Simulation summary

Au⁺ + O dissociation channel of isolated AuO⁺ by ωB97M-V//ωB97X-D3(BJ) (remark: not checked against measurements; includes a large, rough spin-orbit shift) => fragmentation energy at 0 K 1.27 eV
CHCCCH* → 2 CHC* on the Si-terminated IrSi(011) surface (b < a < c) by RPBE//rev-vdW-DF2 (remark: not checked against measurements) => reaction energy with each species adsorbed separately 0.63 eV